{"formula": "Cu₈Ir", "sg": "P-31m, No. 162", "xc": "DFT-r2SCAN", "formation energy per atom [eV/atom]": 0.04}